Computed values

Formula & Space group & Case & Method & Remark & Result \\
\hline
intermetallic ScNi2Ag & P4/mmm & point defect Lu_Sc, 12.5% Lu doping & DFT-PBEsol & doubtful: differences from other cells or methods may come from unequal k-meshes, smearings or other settings & density of states within about 0.4 eV of the Fermi energy 0.397 states/eV per atom \\
iron aluminum silicide Fe2Al3Si & Fd-3m & point defect Ga_Al, 1-in-12 replacement & optB86b-vdW & - & density of states within about 0.4 eV of the Fermi energy 0.587 states/eV per atom \\
ScRhCuAl & F-43m & Mn substituting for Rh, 1 in 8 & DFT-PBEsol & - & density of states within about 0.4 eV of the Fermi energy 0.604 states/eV per atom; near-EF spin polarization -7.76 %; total spin moment ms of the cell 2.212 μB; largest atomic spin magnetic moment 2.077 μB \\
intermetallic Ti4Mo3 & C2/m & - & DFT-r2SCAN & - & density of states within about 0.4 eV of the Fermi energy 1.393 states/eV per atom \\
intermetallic Zr5CdPb3 & P63/mcm & point defect Vac_Cd^{0}, 36-atom simulation cell & DFT-PBEsol & - & density of states within about 0.4 eV of the Fermi energy 0.779 states/eV per atom \\
Ga2Al2Ti2CdLi & Fmm2 & - & DFT-r2SCAN & - & density of states within about 0.4 eV of the Fermi energy 0.360 states/eV per atom; mixing enthalpy with respect to Pmm2 CdTiAlGa and Pmm2 LiTiAlGa 2.765 meV per atom \\
iridium manganese oxide IrMnO4 & I41md & point defect O_i^{0}, 24-atom simulation cell & DFT-PBEsol & - & density of states within about 0.4 eV of the Fermi energy 0.402 states/eV per atom; total spin moment ms of the cell 0.094 μB; largest atomic spin magnetic moment 2.222 μB \\
intermetallic Pt7Cu & Fm-3m & point defect Ni_Cu, 1-in-4 replacement & DFT-r2SCAN & - & density of states within about 0.4 eV of the Fermi energy 1.161 states/eV per atom; near-EF spin polarization -10.56 %; largest atomic spin magnetic moment 1.192 μB \\